Calculated properties

## cubic SrGeO3 (strontium metagermanate) in Pm-3m
r2SCAN (on a learned potential's structures, which DFT didn't relax again where its forces were small, with any size correction from that potential's own relaxations) results
oxygen vacancy migration energy for three-dimensional diffusion: 0.52 eV

## rhombohedral Ga2GeO6Zn in R3
r2SCAN (on a learned potential's structures, which DFT didn't relax again where its forces were small, with any size correction from that potential's own relaxations) results
oxygen vacancy migration energy for three-dimensional diffusion: 1.66 eV

## cubic Ba2HfO6Ti in Fm-3m, ion: O, by: vacancy, directions: 3
r2SCAN (on a learned potential's structures, which DFT didn't relax again where its forces were small, with any size correction from that potential's own relaxations) results
oxygen vacancy migration energy for three-dimensional diffusion: 0.83 eV

## rhombohedral O12UY6 in R-3
r2SCAN (on a learned potential's structures, which DFT didn't relax again where its forces were small, with any size correction from that potential's own relaxations) results
remark: here with no correction for the supercell's size
oxygen vacancy migration energy for three-dimensional diffusion: 1.16 eV

## ilmenite-type CuO3V in R-3
r2SCAN (on a learned potential's structures, which DFT didn't relax again where its forces were small, with any size correction from that potential's own relaxations) results
oxygen vacancy migration energy for three-dimensional diffusion: 1.47 eV

## orthorhombic CoLa2O4
r2SCAN (on a learned potential's structures, which DFT didn't relax again where its forces were small, with any size correction from that potential's own relaxations) results
remark: here with no correction for the supercell's size
oxygen vacancy migration energy for three-dimensional diffusion: 1.46 eV

## inverse spinel NFO in Imma
r2SCAN+U (on a learned potential's structures, which DFT didn't relax again where its forces were small, with any size correction from that potential's own relaxations) results
remark: here with no correction for the supercell's size
oxygen vacancy migration energy for three-dimensional diffusion: 1.04 eV

## Sr2InTaO6 in I4/m
r2SCAN (on a learned potential's structures, which DFT didn't relax again where its forces were small, with any size correction from that potential's own relaxations) results
remark: here with no correction for the supercell's size
oxygen vacancy migration energy for three-dimensional diffusion: 0.98 eV

## orthorhombic ScCrO3 (scandium chromite) in Pnma
r2SCAN+U (on a learned potential's structures, which DFT didn't relax again where its forces were small, with any size correction from that potential's own relaxations) results
remark: here with no correction for the supercell's size
oxygen vacancy migration energy for three-dimensional diffusion: 1.00 eV

## orthorhombic perovskite gadolinium orthogallate
r2SCAN (on a learned potential's structures, which DFT didn't relax again where its forces were small, with any size correction from that potential's own relaxations) results
remark: here with no correction for the supercell's size
oxygen vacancy migration energy for three-dimensional diffusion: 0.54 eV

## monoclinic O5Sc2Sr2 in C2/m
r2SCAN (on a learned potential's structures, which DFT didn't relax again where its forces were small, with any size correction from that potential's own relaxations) results
oxygen vacancy migration energy for three-dimensional diffusion: 1.34 eV

## NiGeTeO6 in P-31c
r2SCAN+U (on a learned potential's structures, which DFT didn't relax again where its forces were small, with any size correction from that potential's own relaxations) results
remark: here with no correction for the supercell's size
oxygen vacancy migration energy for three-dimensional diffusion: 2.85 eV